Crystal	Symmetry	Case	Theory	Remark	Result
cubic NbN	Fm-3m, No. 225	under uniaxial compression along [111], all other stress components relaxed	r2SCAN meta-GGA	in r2SCAN the structure is unstable, or nearly so, even before it's strained	(V − V0)/V0 at 0.8% strain in compression -0.2 %; (V − V0)/V0 at 2% strain in compression -0.4 %; (V − V0)/V0 at 4% strain in compression -1.0 %; (V − V0)/V0 at 6% strain in compression -1.6 %; (V − V0)/V0 at 8% strain in compression -2.1 %; (V − V0)/V0 at 10% strain in compression -2.7 %
CdSe	P63mc	wurtzite structure, in tension along [0001], other stresses relaxed	r2SCAN meta-GGA	-	relative change in volume ΔV/V0 under 1% tensile strain 0.3 %; relative change in volume ΔV/V0 under 2.5% tensile strain 0.9 %; relative change in volume ΔV/V0 under 5% tensile strain 1.9 %; relative change in volume ΔV/V0 under 7.5% tensile strain 2.9 %; relative change in volume ΔV/V0 under 10% tensile strain 4.1 %; relative change in volume ΔV/V0 under 12.5% tensile strain 5.4 %
hexagonal CrSi2	P6_222, No. 180	C40-type, [2-1-10] tensile loading, transverse and shear stresses relaxed	r2SCAN meta-GGA	-	relative change in volume ΔV/V0 under 15% tensile strain 11.0 %; relative change in volume ΔV/V0 under 17.5% tensile strain 12.7 %; relative change in volume ΔV/V0 under 20% tensile strain 14.3 %; relative change in volume ΔV/V0 under 22.5% tensile strain 15.8 %
orthorhombic Ag3Sn	Pmmn, No. 59	Strukturbericht D0_a, b < c < a setting, stretched along [001] under uniaxial stress	r2SCAN meta-GGA	-	relative change in volume ΔV/V0 under 1% tensile strain 0.3 %; relative change in volume ΔV/V0 under 2.5% tensile strain 0.7 %; relative change in volume ΔV/V0 under 5% tensile strain 1.5 %; relative change in volume ΔV/V0 under 7.5% tensile strain 2.2 %; relative change in volume ΔV/V0 under 10% tensile strain 3.2 %; relative change in volume ΔV/V0 under 12.5% tensile strain 4.3 %
Cu	Fm-3m	in tension along [211], other stresses relaxed	r2SCAN meta-GGA	-	relative change in volume ΔV/V0 under 1% tensile strain 0.3 %; relative change in volume ΔV/V0 under 2.5% tensile strain 0.9 %; relative change in volume ΔV/V0 under 5% tensile strain 1.9 %; relative change in volume ΔV/V0 under 7.5% tensile strain 2.9 %
rhombohedral GeTe	R3m, No. 160	polar rhombohedral phase, resolved shear on (11-20) in [-1101], other stresses zero	r2SCAN meta-GGA	-	ΔV/V0 at shear strain γ = 1.4% 0.0 %; ΔV/V0 at shear strain γ = 3.5% 0.3 %; ΔV/V0 at shear strain γ = 5.2% 0.8 %
orthorhombic Rh2Si	Pnma, No. 62	Co2Si-type phase, lattice parameters b < a < c, shear deformation in the (010)[100] system with relaxation of the other stresses	r2SCAN meta-GGA	-	ΔV/V0 at shear strain γ = 15.8% 1.4 %; ΔV/V0 at shear strain γ = 17.5% 1.6 %
cubic CdTe	F-43m, No. 216	under uniaxial strain perpendicular to (111), in-plane lattice parameters fixed	r2SCAN meta-GGA	-	relative change in volume ΔV/V0 under 1.2% tensile strain 1.2 %; relative change in volume ΔV/V0 under 3% tensile strain 3.0 %; relative change in volume ΔV/V0 under 6% tensile strain 6.0 %; relative change in volume ΔV/V0 under 9% tensile strain 9.0 %; relative change in volume ΔV/V0 under 12% tensile strain 12.0 %; relative change in volume ΔV/V0 under 13.5% tensile strain 13.5 %